First-principles data

intermetallic Ta2PtPd4(100) surface [No. 12], film thickness 13.3 Å by DFT (PBEsol) => surface energy 2.38 J m⁻²
karelianite (vanadium sesquioxide), (10-11)-oriented surface, film thickness 7.9 Å by r2SCAN+D3(BJ) (remark: doubtful) => surface energy 2.10 J m⁻²
calcium silver phosphide (CaAg4P2) [No. 136], (001)-oriented surface, film thickness 6.1 Å by DFT (r2SCAN) => surface energy 0.86 J m⁻²
IrCo5 [Cm], (010) surface, 7.6 Å film by GAM (remark: doubtful: it includes the strain energy of another functional's geometry) => surface energy 2.66 J m⁻²
intermetallic Ru2IrCo4(11-20) surface [No. 160], film thickness 6.5 Å by DFT (r2SCAN) (remark: doubtful) => surface energy 2.60 J m⁻²
intermetallic Sc3RuAl3Sn2(10-10) surface [No. 189], film thickness 12.0 Å by vdW-DF-cx (remark: doubtful: it includes the strain energy of another functional's geometry) => surface energy 1.40 J m⁻²
GeSiC [I41md], (110) surface, 3.6 Å film by rev-vdW-DF2 (remark: doubtful: it includes the strain energy of another functional's geometry) => surface energy 1.40 J m⁻²
TiGeO4(100) surface [No. 119], film thickness 3.7 Å by hybrid DFT (HSE06) => surface energy 0.64 J m⁻²
ordered Ta0.5Nb0.5Au(010) surface [No. 35], film thickness 6.3 Å by DFT (PBEsol) => surface energy 2.02 J m⁻²
CaAu2AgAl2 [P-3m1], (11-20) surface, 8.9 Å film by hybrid DFT (HSE06) (remark: doubtful: it includes the strain energy of another functional's geometry) => surface energy 1.02 J m⁻²
lithium hexafluorozirconate(10-10) surface [No. 162], film thickness 12.9 Å by DFT (r2SCAN) => surface energy 0.36 J m⁻²
Y5SiSe5 [C2/m], (100) surface, 18.2 Å film by SevenNet-l3i5 (machine-learned potential) => surface energy 0.92 J m⁻²
intermetallic NbRu2NiAl2(010) surface [No. 38], film thickness 8.4 Å by DFT (PBEsol) => surface energy 2.23 J m⁻²
CaHgSn [P63mc], (10-10) surface, 8.3 Å film by BEEF-vdW (remark: doubtful: it includes the strain energy of another functional's geometry) => surface energy 0.73 J m⁻²
rock-salt yttrium antimonide(001) surface, film thickness 15.3 Å by DFT (r2SCAN) => surface energy 0.60 J m⁻²
lithium copper chloride (Li3CuCl4) [No. 160], (11-20)-oriented surface, film thickness 9.5 Å by DFT (PBEsol) => surface energy 0.20 J m⁻²